Simulation summary

- Cu-for-Si substitution at the Σ9 (221)[1-10] symmetric tilt grain boundary in CaF2-structured CoSi$_{2}$, solute swapped for a Si atom 2.0 Å from the plane of the boundary, one per 1.27 nm² of boundary area: DFT (r2SCAN) (remark: not checked against measurements) ΔE$_{seg}$ from a substitutional site in bulk CoSi$_{2}$ (negative = attractive) -0.61 eV